Simulation summary

Calculations on N on O's site in amorphous InGaZnO4 of low density (5.53 g/cm³) (at an O site originally bonded to In at 2.13 Å, In at 2.16 Å, In at 2.22 Å, In at 2.34 Å) with HSE06 (relaxed in HSE06) (remark: a learned potential made the glass; not checked against measurements, and a related check on crystals missed; one site in one model) yield an effective correlation energy U of -0.09 eV.